Computed values

PtCu2 (space group I4/mmm) by LDA → density of states within about 0.2 eV of the Fermi level 0.353 states/eV per atom, mean Fermi velocity 8.182 10⁵ m/s
Ta3W5 (space group P4/mmm) by SCAN+rVV10 → density of states within about 0.2 eV of the Fermi level 0.431 states/eV per atom
YHfPt4Zn2 (space group P-6m2) by MS2 → density of states within about 0.2 eV of the Fermi level 0.394 states/eV per atom
Sc4In2AsTe (space group Cmmm) by SG4 → density of states within about 0.2 eV of the Fermi level 0.675 states/eV per atom